Computed values

tetragonal Sc3PdAg2 (P4/mmm)
functional: r²SCAN
unit cell dimension a: 3.364 Å
cell length c: 10.19 Å

triclinic In2Te3 (P1)
functional: rVV10
unit cell dimension a: 4.359 Å
b-axis lattice constant: 4.441 Å
cell length c: 10.22 Å
calculated density: 5.897 g/cm3
average nearest-neighbor distance ⟨dNN⟩: 2.875 Å
average layer-to-layer distance: 10.21 Å
experiment: In2Te3 (β, sphalerite, F-43m): density = 5.73 g/cm³

Mn2FeCoN4 (I-4)
functional: r²SCAN
unit cell dimension a: 4.198 Å
cell length c: 8.510 Å

cubic Pd3In (Pm-3m), Sc dopant on a Pd site, 1 out of 24
functional: GGA-PBEsol
unit cell dimension a: 3.984 Å
average of the 12 shortest interatomic distances from the doping site: 2.825 Å
change in average atomic volume: 1.038 %

NiAl7 (Fm-3m), Zn substituting for Al (next to 12 Al), 1 in 28
functional: r²SCAN
unit cell dimension a: 7.796 Å
average of the 12 shortest interatomic distances from the doping site: 2.755 Å
change in average atomic volume: -0.133 %

monoclinic LaMoO4 (C2/c)
functional: r²SCAN
unit cell dimension a: 7.206 Å
b-axis lattice constant: 11.57 Å
cell length c: 5.152 Å
calculated density: 6.014 g/cm3
average nearest-neighbor distance ⟨dNN⟩: 1.958 Å
∠(a, c) of the conventional cell: 129.8 °

tetragonal KAuC2 (P4/mmm), Ag dopant on an Au site, 1 out of 8
functional: r²SCAN
unit cell dimension a: 4.252 Å
cell length c: 5.205 Å
average of the 2 shortest interatomic distances from the doping site: 2.003 Å
change in average atomic volume: 0.201 %

B2 CoGa (Pm-3m), Cd substituting for Ga, 1 in 16
functional: GGA-PBEsol
unit cell dimension a: 2.855 Å
average of the 8 shortest interatomic distances from the doping site: 2.556 Å
change in average atomic volume: 1.568 %

Cs2Ca2PAs (P4mm)
functional: r²SCAN
unit cell dimension a: 5.131 Å
cell length c: 8.205 Å

orthorhombic TaMn2B4 (Immm), Ga dopant on a B site (3-fold site), 1 out of 20
functional: GGA-PBEsol
unit cell dimension a: 3.060 Å
b-axis lattice constant: 3.157 Å
cell length c: 12.89 Å
average of the 3 shortest interatomic distances from the doping site: 2.024 Å
change in average atomic volume: 3.654 %

tetragonal BeAg2SnS4 (I-4)
functional: HSE
unit cell dimension a: 5.737 Å
cell length c: 10.34 Å
calculated density: 4.606 g/cm3
average nearest-neighbor distance ⟨dNN⟩: 2.267 Å
average S nearest-neighbor distance: 2.117 Å

tetragonal Sr2Cu3Ga4Ge (P-4m2)
functional: r²SCAN
unit cell dimension a: 4.238 Å
cell length c: 10.64 Å